Simulation summary

Task: estimate the r2SCAN result for hydrogen interstitial defect in amorphous In-Ga-Zn oxide of metal composition In:Ga:Zn = 10:1:1 (177-atom sample no. 6) (remark: a learned potential made the glass; the activation energy is too high, to judge by measurements).
Answer: minimax barrier for long-range diffusion starting at the lowest-energy site, charge state +1 1.35 eV

Q: What does ωB97M-V//ωB97X-D3(BJ) give for the gas-phase dissociative ionization e⁻ + Zr(MeCp)2Me → Zr(MeCp)Me⁺ + MeCp + 2 e⁻ (remark: not checked against measurements)?
A: The thermochemical onset at 0 K is 10.36 eV.

Q: What does ωB97M-V/SMD//B3LYP-D4 give for the aqueous cleavage of the In-O bond of In(OH)2(H2O)-OSi(OH)3 (a cluster model of a silicate of In) by acid hydrolysis with H3O⁺ (3 further explicit waters, etchant at 1 mol/L, hydrolysis) (remark: this method missed its lab check; the metal has fewer neighbors than in many solids, so may react far more easily than its film; the metal may hold too few waters; ωB97M-V's barriers on metals are below measured ones; forms with a further bridge, which can be much lower, were left out)?
A: The Δ‡G at 25 °C (greatest increase from the reactants or any preceding local minimum) is 42.2 kJ/mol and the log10 of the Eyring rate constant per bond (s⁻¹) at 25 °C and 1 M etchant is 5.4.

Q: What does HSE06 give for Li$_{\mathrm{Ga}}$ in zincblende gallium phosphide in F-43m (in its lowest form at each charge) (remark: not checked against measurements)?
A: The (-1/-2) charge transition level above the VBM at -1.5% hydrostatic volume change is 0.419 eV, the (-1/-2) charge transition level above the VBM at +1.5% hydrostatic volume change is 0.442 eV, the ε(-1/-2) − E$_{VBM}$ at -2% (001) biaxial strain, lowest-energy orientation is 0.376 eV, the ε(-1/-2) − E$_{VBM}$ at +2% (001) biaxial strain, lowest-energy orientation is 0.330 eV, the Fermi level above E$_V$ at which the stable charge state changes between -1 and -2, for the lowest-energy defect orientation at -1% strain under uniaxial stress along [110] is 0.393 eV and the Fermi level above E$_V$ at which the stable charge state changes between -1 and -2, for the lowest-energy defect orientation at +1% strain under uniaxial stress along [110] is 0.419 eV.

Task: estimate the r2SCAN+rVV10 result for the etch step (*O)3Zr(OH) + HF(g) → (*O)3ZrF + H2O(g) (HF replacing OH; Zr in place of the reacting Si atom) on single-silanol-terminated (101) surface of α-cristobalite SiO$_2$ with a hydroxyl density of 4.9 nm⁻² (1.63 nm² cell) (remark: not checked against measurements; a lower adsorbed state, with the proton already passed, may exist).
Answer: adsorption energy E$_{ads}$ before reaction (negative = exothermic) -0.72 eV

Task: estimate the LDA result for wurtzite GaN with 16.7% Y on the cation sublattice (stress-free, one quasi-random Ga40Y8N48 cell, single domain) (remark: the same calculation in r2SCAN+rVV10 missed its lab check).
Answer: d33 8.1 pm/V, d31 -3.7 pm/V, d15 -4.9 pm/V and effective d33,f of a film clamped by its substrate, along c 5.02 pm/V

Task: estimate the rev-vdW-DF2 result for CCHCHCC/Mo(110).
Answer: minimum adsorbate–surface C–Mo distance 2.01 Å, maximum C–C bond distance in the adsorbate 1.43 Å and longest intra-adsorbate C-H bond length 1.10 Å

Task: estimate the HSE06//r2SCAN+rVV10 result for the reaction O(surface) + 2 HF(g) → 2 F(surface) + H2O(g) on rearranged form of fluorinated monoclinic ZrO2(-111), with F, after replacing 1.5 O per nm² by 2 F each (1.33 nm² cell) (remark: not checked against measurements; a rebuilt layer, which a real surface needn't reach).
Answer: average reaction energy from zero to this coverage -1.27 eV and coverage-averaged reaction energy, 0.8 nm⁻² → this coverage -1.65 eV

Task: estimate the PBE0-D3(BJ)//ωB97X-D3(BJ) result for the gas-phase dissociative ionization e⁻ + InH2F → InH2⁺ + F + 2 e⁻ (remark: not checked against measurements).
Answer: thermochemical onset at 0 K 11.64 eV

Q: What does LDA give for Hf$_{0.5}$Zr$_{0.5}$O$_2$ + 6.25 at.% Si (cation basis), orthorhombic Pbca, antipolar (clamped to the polar phase's (111) plane at -2% biaxial strain, in its own lowest orientation, one quasi-random Hf15Zr15Si2O64 cell) (remark: not checked against measurements)?
A: The energy relative to the polar orthorhombic Pca2_1 film is -2.3 meV per formula unit.

Task: estimate the r2SCAN result for an O atom (neighbours Zn at 1.99 Å (which has 4 O), In at 2.06 Å (4 O), In at 2.18 Å (5 O), In at 2.44 Å (5 O); 2.7 Å from the defect) at an O vacancy (charge 0; the missing O was bonded to 2 In and 1 Zn; nearest metals Zn at 1.6 Å, In at 1.9 Å, In at 2.3 Å, Zn at 2.7 Å and Zn at 3.1 Å) in indium zinc oxide (amorphous, 1 In per 3 Zn) (remark: not checked against measurements; a learned potential made the glass; it may ionize in a larger cell; with the core hole its sign may differ).
Answer: O 1s binding energy shift in the initial-state approximation, relative to the O mean in the pristine film 0.05 eV and initial-state contribution to the O 1s binding energy shift, referenced to the same atom with no defect present 0.30 eV

Q: What does transition-state theory with Eckart tunneling on PW6B95-D3(BJ)//ωB97X-D3(BJ) give for the gas-phase abstraction Ru(dmbd)(CO)3 + CH3 → Ru(CH3C(CH2)C(CH2)CH2)(CO)3 + CH4 (dmbd: 2,3-dimethylbutadiene) (remark: not checked against measurements)?
A: The log10(k$_∞$/cm³ molecule⁻¹ s⁻¹) at 100 °C is -17.3, the log10(k$_∞$/cm³ molecule⁻¹ s⁻¹) at 200 °C is -16.6, the log10(k$_∞$/cm³ molecule⁻¹ s⁻¹) at 300 °C is -16.1 and the log10(k$_∞$/cm³ molecule⁻¹ s⁻¹) at 400 °C is -15.6.

Q: What does HSE06 ΔSCF on r2SCAN geometries give for an O atom (neighbours Ga at 1.85 Å (which has 5 O), Zn at 1.88 Å (4 O), In at 2.09 Å (5 O); 2.77 Å from the defect) at an O vacancy holding one H (charge -1; as H on metal; the missing O was bonded to 2 In and 1 Ga; nearest metals Ga at 1.9 Å, In at 2.0 Å, In at 2.2 Å, Zn at 3.3 Å and Zn at 3.4 Å) in amorphous InGaZnO$_4$ with a low mass density of 4.75 g cm⁻³ (remark: not checked against measurements; a learned potential made the glass; the structure isn't a minimum in HSE06; metals trap two of the electrons, and in HSE06 such forms are almost never as stable as charge +1; without the cell's charged background, about 0.2 eV higher per unit of positive charge)?
A: The O 1s BE shift vs. mean O BE of the defect-free film is -0.68 eV.

Task: estimate the r2SCAN result for C at the Σ3 (111)[1-10] symmetric tilt grain boundary in bcc Nb (one solute atom per 0.76 nm²) (remark: this method missed its lab check; a lower structure of the clean boundary exists).
Answer: minimum segregation energy over all sites, relative to an interstitial site in bulk Nb (negative if bound) -0.54 eV

Task: estimate the r2SCAN+rVV10 result for a freestanding (100)-oriented rutile TiO$_2$ (P42/mnm) film 2 cation layers thick (bare) (remark: not checked against measurements; the film left that phase as it relaxed, and what it became depends on the search).
Answer: slab energy in excess of the bulk crystal divided by the total area of both surfaces 1.024 J m-2 and magnitude of the vacuum-level offset between the two faces 0.00 eV

Q: What does HSE06 give for polar orthorhombic (Pca21) Hf0.5Zr0.5O2 with In on 3.12% of the cation sites and Ta on 3.12% of the cation sites (stress-free, one quasi-random Hf15Zr15InTaO64 cell, single domain, axis 1 the long one and 3 along the polarization as counted from fluorite) (remark: not checked against measurements)?
A: The elastic modulus C11 is 350 GPa, the elastic modulus C22 is 409 GPa, the elastic modulus C33 is 400 GPa, the elastic modulus C23 is 131 GPa, the elastic modulus C13 is 98 GPa and the elastic modulus C12 is 135 GPa.

Task: estimate the transition-state theory on RPBE//r2SCAN+rVV10 result for the ligand transfer F* + Al(CH3)3 → CH3* + AlF(CH3)2, which hands CH3 to the added Al atom (originally bonded to 5 F) on α-AlF3(01-12) with one added AlF3 unit (1.92 nm² cell) (remark: r2SCAN+rVV10 missed its lab check on barriers; a higher saddle may lie on the way; much of the barrier may be the way back from a partly reacted state; the barrier may be largely the molecule's release from another site; the products lie above the transition state).
Answer: log10 of the reaction rate per free site (s⁻¹) from the gas at 1 Torr and 350 °C -2.9, log10 k$_{ads}$→TS (s⁻¹) at 150 °C, adsorbed state as reactant 4.6, log10 k$_{ads}$→TS (s⁻¹) at 250 °C, adsorbed state as reactant 6.5 and log10 k$_{ads}$→TS (s⁻¹) at 350 °C, adsorbed state as reactant 7.8

Q: What does ωB97X-D3(BJ) give for the transition state of the gas-phase reaction Hf(CH3O)3Cp + SiH3OH → Hf(OSiH3)(CH3O)2Cp + CH3OH (singlet path; second reactant: a molecular model of a lone silanol, in its smallest model; surface modeled: silica)?
A: The incipient H–O bond distance is 1.24 Å and the Mayer bond order of the forming H-O bond is 0.43.

Q: What does DD-r2SCAN give for the (Si$_{\mathrm{Hf}}$ + O$_{\mathrm{i}}$) complex in HZO (HfZrO$_4$) in Pc (an ordered alloy, in its lowest form at each charge) (remark: not checked against measurements)?
A: The lowest principal elastic dipole moment at charge +2 and E$_F$ = E$_v$ (positive sign: defect expands the lattice) is 3.0 eV, the second-largest principal value of the elastic dipole tensor P$_{ij}$ at q = +2 with the Fermi level at the valence band edge (positive sign for expansion) is 12.5 eV and the most positive principal value of the elastic dipole tensor for charge state +2, Fermi level pinned at the VBM (positive for an expansive defect) is 18.8 eV.

Task: estimate the PBEsol with a finer k-mesh on r2SCAN+rVV10 geometries result for a shorted MIM structure with iridium-terminated IrAl(001) plates and a (001)-oriented P4mm BaTiO$_3$ insulator (16 cation planes thick, ending in TiO2 below and BaO above, CsCl-type IrAl strained to fit the film, abrupt single-domain model, at the top electrode) (remark: the same calculation in r2SCAN+rVV10 missed its lab check; the electrode is strained by up to 6.2%; a band edge may be pinned at the Fermi level; carriers spilled into the film in r2SCAN+rVV10, so barriers and fields reflect a pinned band edge, not the interface; includes any change in the interface's bonding).
Answer: change in electron barrier height on polarisation reversal (pointing away from the electrode minus towards it) -0.79 eV

Q: What does r2SCAN molecular dynamics give for one impact of a neutral 15 eV Ar atom on bare W(110) slab (incident along the normal, aimed at a point 0.1 Å from the middle of the widest gap between the top atoms, on a line that passes 1.57 Å from W at the top and 1.73 Å from W at the top, slab at 0 K) (remark: one trajectory, not a mean)?
A: The kinetic energy of the atoms remaining in or on the target in the last MD frame (174 fs) is 3.00 eV, the net potential energy gained by the end of the 174 fs simulation is 4.96 eV and the energy lost to the surrounding solid (modeled as damping) by the end of the simulation at 174 fs is 0.26 eV.

Q: What does r2SCAN+rVV10//rev-vdW-DF2 give for IrCl3 adsorbed on Si-terminated IrSi(011) (axes b < a < c) (remark: the same calculation in rev-vdW-DF2 missed its lab check; a bond is so stretched that an adsorbate may be little more than its pieces; some starts fell apart, so it may be short-lived)?
A: The E$_{ad}$ (negative = bound) is -4.98 eV and the formation energy E$_f$ with respect to solid iridium and gaseous HCl and H$_2$ is -1.67 eV.

Q: What does r2SCAN-D4/SMD//B3LYP-D4 give for the wet-chemical oxidation of the germanium–tin bond in GeF$_3$–SnH$_3$ (GeSn cluster model) by aqueous peracetic acid (3 further explicit waters, etchant at 1 mol/L, multistep oxidation) (remark: this method missed its lab check)?
A: The relative Gibbs energy of the pre-reactive complex (25 °C, separated reactants as zero) is 24.0 kJ/mol, the Gibbs free energy of the first intermediate (bond intact) relative to the separated reactants at 25 °C is 26.7 kJ/mol, the Gibbs energy of the second transition state relative to the separated reactants (Sn-O forms, Ge-Sn breaks and H transfer, 25 °C) is 68.1 kJ/mol, the free-energy change at 25 °C from the separated reactants to the second intermediate (in which the bond is broken and the site left vacant) is 24.6 kJ/mol, the G$_{rel}$ of the 3rd TS (H transfer, T = 25 °C, zero at separated reactants) is 58.8 kJ/mol and the Gibbs energy of the third intermediate relative to the separated reactants (with the bond broken and nothing in its place, 25 °C) is 24.2 kJ/mol.

Task: estimate the HISS + transition-state theory with r2SCAN prefactors result for interstitial H in amorphous Ga2O3 (180-atom sample no. 5) (remark: a learned potential made the glass; the activation energy is too high, to judge by measurements).
Answer: activation energy of the defect diffusion coefficient, charge +1, 100–400 °C 1.49 eV and log10 of the Arrhenius prefactor of the diffusivity in cm²/s for charge +1 between 100 and 400 °C -1.4